First-principles data

Formula & Symmetry & Case & experiment & Method & Remark & Surface energy γ [J/m²] \\
\hline
ordered PbSe$_{0.75}$Te$_{0.25}$(100) slab & Imm2 & 15.5 Å thick film & - & rMS-RPBEl & doubtful: it includes the strain energy of another functional's geometry & 0.04 \\
V$_2$In(110) slab & I4/mmm & 11.2 Å thick film & - & DFT (LDA) & doubtful: it includes the strain energy of another functional's geometry & 2.10 \\
rhombohedral Cl6 In1 Li2 Rb1 & R-3 & (11-20)-oriented surface, film 12.7 angstroms in thickness & - & PET-OMAD-S+D3(BJ) (machine-learned potential) & - & 0.33 \\
Zr$_3$Te(110) slab & P4/mmm & 10.5 Å thick film & - & HISS & doubtful: it includes the strain energy of another functional's geometry & 1.48 \\
BaAg2Bi2 & P4/nmm & (100) surface, 9.9 Å film & - & HSE12s & doubtful: it includes the strain energy of another functional's geometry & 0.57 \\
Ce$_2$O$_2$S(11$\bar{2}$0) slab & P$\bar{3}$m1 & 7.8 Å thick film & - & PBEsol+SOC & - & 1.10 \\
Cu2HgSiS3Se & Cm & (010) surface, 7.8 Å film & - & HSE12s+SOC & doubtful: it includes the strain energy of another functional's geometry & 0.40 \\
CrB-type manganese monoboride(001) slab & - & 8.8 Å thick film & - & PBEsol+SOC & doubtful: it includes the strain energy of another functional's geometry & 3.48 \\
Cs$_2$BaCd$_2$O$_4$(010) slab & C2/m & 5.9 Å thick film & - & DFT-PBEsol & - & 0.43 \\
Nb$_2$B$_3$(001) slab & Cmcm & 7.8 Å thick film & - & optPBE-vdW & doubtful: it includes the strain energy of another functional's geometry & 3.10 \\
NiCo$_2$Se$_4$(010) slab & C2/m & 7.1 Å thick film & - & DFT (LDA) & doubtful: it includes the strain energy of another functional's geometry & 0.98 \\
monoclinic Ag1 As1 Ba1 Te3 & P2$_{1}$/m & (110)-oriented surface, film 7.8 angstroms in thickness & - & DFT-r2SCAN & - & 0.26 \\
Y6C2NTe3 & C2/m & (010) surface, 16.9 Å film & - & r2SCAN+SOC & doubtful: it includes the strain energy of another functional's geometry & 1.21 \\
cubic CaZrF6 & Fm-3m & (110) surface, 12.0 Å film & - & HSE03 & doubtful: it includes the strain energy of another functional's geometry & 0.54 \\
aluminum(110) slab & I4/mmm & 22.0 Å thick film & Al (Fm-3m): mean surface energy 1.08 J/m² (polycrystal) & DFT-r2SCAN & doubtful: it includes the strain energy of another functional's geometry & 1.12 \\
TiCoAl & Cmcm & (001) surface, 10.0 Å film & - & SevenNet-0 (machine-learned potential) & - & 1.83 \\
TaW$_4$Mo$_5$(101) slab & P4/mmm & 12.4 Å thick film & - & PET-OMAD-S (machine-learned potential) & - & 3.74 \\
BeZnTe2 & Cm & (010) surface, 8.2 Å film & - & HISS & doubtful: it includes the strain energy of another functional's geometry & 0.35 \\
BaAgBi(11$\bar{2}$0) slab & P6$_3$/mmc & 4.9 Å thick film & - & PET-OMAD-S (machine-learned potential) & - & 0.59 \\
MgSc$_2$Ir(110) slab & P4/mmm & 17.6 Å thick film & - & DFT-PBEsol & - & 1.18 \\
Ta$_3$NbV(100) slab & C2/m & 19.8 Å thick film & - & mBEEF & doubtful: it includes the strain energy of another functional's geometry & 2.60 \\
La2CoSi & R3m & (11-20) surface, 8.1 Å film & - & DFT (LDA) & doubtful: it includes the strain energy of another functional's geometry & 1.09 \\
RbAgO$_2$(100) slab & Cmcm & 11.6 Å thick film & - & MACE-MPA-0+D3(BJ) (machine-learned potential) & - & 0.36 \\
beta-lead dioxide(100) slab & - & 10.0 Å thick film & - & DFT-r2SCAN & - & 0.95 \\
YSc$_4$N$_5$(100) slab & C2/m & 9.3 Å thick film & - & MACE-MPA-0 (machine-learned potential) & - & 2.55 \\
CaMg$_3$(10$\bar{1}$1) slab & P6$_3$/mmc & 11.8 Å thick film & - & r2SCAN+D4 & doubtful: it includes the strain energy of another functional's geometry & 0.72 \\
HfPt$_7$(100) slab & I4/mmm & 3.9 Å thick film & - & r2SCAN+SOC & doubtful: it includes the strain energy of another functional's geometry & 2.20 \\
Ti3MoIr2 & Cmmm & (100) surface, 6.5 Å film & - & SG4 & doubtful: it includes the strain energy of another functional's geometry & 2.78 \\
TiAu$_2$Zn$_2$(010) slab & Cmcm & 8.6 Å thick film & - & vdW-DF-cx & doubtful: it includes the strain energy of another functional's geometry & 1.72 \\
D019 Fe$_3$Ga(10$\bar{1}$0) slab & P6$_3$/mmc & 13.2 Å thick film & - & DFT-HSE06 & doubtful: it includes the strain energy of another functional's geometry & 1.54 \\
KHfO$_3$(010) slab & C2/c & 11.4 Å thick film & - & DFT-PBEsol & - & 1.30 \\
PdPtGe(100) slab & I$\bar{4}$m2 & 4.0 Å thick film & - & PET-MAD-S 1.6 (machine-learned potential) & - & 1.37 \\